Computed values

formula & symmetry & system & method & remark & electron affinity [eV] \\
\hline
LaBaNO & R3m & (11-20) surface, 9.4 Å thin film & vdW-DF & - & 0.49 \\
CrBaO$_4$ & I4$_1$/amd & (110) surface, 11.1 Å thin film & SCAN+rVV10 & - & 4.32 \\
Ga$_3$P$_2$As & C2/m & (100) surface, 11.8 Å thin film & DFT-PBEsol & - & 4.04 \\
MoWS$_4$ & Cmm2 & 2D slab, 2 layers thick & optB88-vdW & - & 4.32 \\
SrLi$_2$Na$_2$P$_2$ & R-3m & (11-20) surface, 8.8 Å thin film & DFT-PBEsol & - & 2.57 \\
SrGeN2 & P21/c & (001) surface, 7.9 Å film & DFT-PBEsol & - & 2.01 \\
Pb$_2$CaBr$_6$ & - & 2D slab & DFT (LDA) & - & 4.04 \\
antiferroelectric KCN & - & (001) surface, 5.3 Å thin film & N12-SX & - & 0.80 \\
MgPbBr4 & P2/m & sheet, 2 layers & HISS & - & 3.43 \\
AgKCsSb & Ama2 & (110) surface, 12.8 Å thin film & DFT-PBEsol & - & 2.71 \\
In$_5$AsSb$_4$ & I-4 & (100) surface, 20.3 Å thin film & DFT-PBEsol & - & 3.89 \\
InRhO3 & Pnma & (001) surface, 7.9 Å film & DFT-PBEsol & - & 4.76 \\
SnCsF$_2$Br & Cm & (010) surface, 10.7 Å thin film & HSE12s & - & 2.12 \\
CsO2Cl & Cmcm & (100) surface, 12.9 Å film & PBEsol+D3 & - & 1.98 \\
SrCuO6I & P312 & (11-20) surface, 10.3 Å film & HISS & - & 5.29 \\
BiSO & I4/mmm & (100) surface, 7.8 Å thin film & DFT-r2SCAN & - & 3.52 \\
MoAl$_2$O$_6$ & P4$_2$/mnm & (001) surface, 4.3 Å thin film & WC & - & 3.98 \\
NbVO$_4$ & Cmm2 & (100) surface, 6.6 Å thin film & GAM & - & 4.84 \\
Al$_4$PAs$_2$Sb & I-42m & (100) surface, 14.4 Å thin film & DFT-r2SCAN & - & 4.63 \\
HgNa$_2$K$_2$As$_2$ & R-3m & (0001) surface, 9.4 Å thin film & DFT (LDA) & - & 1.66 \\
Mo$_3$Nb$_2$S$_7$Se$_3$ & Cm & 2D slab, 1L nanosheet & HSE06+D3(BJ) & doubtful & 5.79 \\
Bi$_2$SnMg & I-42d & (110) surface, 7.1 Å thin film & DFT-HSE06 & - & 4.24 \\
AuCsTe & Pmma & (001) surface, 7.3 Å thin film & DFT-PBEsol & - & 2.24 \\
Sc$_2$S$_3$ & P-3m1 & 2D slab, 3 layers thick & HSE06+D3 & - & 4.85 \\